formula; case; theory; largest surface-ward force on the departing fragment [eV/Å]; rise of the leaving fragment at the point of greatest force pulling it back [Å]
Mo(110), with half a layer of O in threefold hollows (2×1), then modified (added F: 7.2 per nm²); recoil ejection of MoO from the surface, kick along the outward normal to the group MoO as a whole with ligands that it shared with its neighbours, which has 10 Mo-Mo, 1 Mo-F, 1 Mo-O and 2 O-Mo bonds to the surface and whose Mo lies 1.42 Å below the highest atom, 1.12 nm² cell at 0 K, one trajectory after a recoil of 15.35 eV, the departing fragment being the kicked atoms with any ligands that hung on them, less any that have broken away; r²SCAN molecular dynamics; 9.71; 0.50
initially bare W(110), then modified (added O: 4.7 per nm²); recoil ejection of WO2 from the surface, kick along the outward normal to the group WO2 as a whole with ligands that it shared with its neighbours, which has 10 W-W and 4 O-W bonds to the surface and whose W lies 1.15 Å below the highest atom, 0.85 nm² cell at 0 K, one trajectory after a recoil of 14.04 eV, the departing fragment being the kicked atoms with any ligands that hung on them, less any that have broken away; r²SCAN molecular dynamics; 7.92; 0.53